Simulation summary

HfTi2PtS8 (C2/m, no. 12) was studied in PBEsol, where its ΔEf equals -1.11 eV per atom. NaICl2 (P6_3/mmc, no. 194) was studied in r2SCAN (remark: without LO-TO splitting), where its highest Γ-point phonon frequency equals 288 cm⁻¹. Na2HgSiS3Te (Cm, no. 8) was studied in PBEsol (remark: doubtful), where its static εr equals 11.4. Within LDA, MoZrTa2Si2 (Fmm2, no. 42) is found to have a computed band gap Eg of 0.00 eV. LaTiPt2Zn (I-4m2, no. 119) (+2.25% isotropic strain within the (100) plane) was studied in HSE06, where its average DOS within approximately ±0.2 eV of the Fermi level equals 0.714 states/eV per atom, its strain energy Es equals 6.503 meV atom⁻¹ and its average in-plane stress (σxx + σyy)/2 (tensile > 0) equals 2.203 GPa. MgIr3 (Imm2, no. 44) was studied in PET-OMat-S (machine-learned potential) (remark: without LO-TO splitting), where its highest Γ-point phonon frequency equals 339 cm⁻¹. AlBN2 (P-4m2, no. 115) (+1.5% isotropic strain within the (110) plane) was studied in PET-MAD-S 1.6 (machine-learned potential), where its volume equals 8.2 Å^3/atom. ZrNbSiC (P-6m2, no. 187) was studied in r2SCAN+SOC, where its volume equals 15.0 Å^3/atom.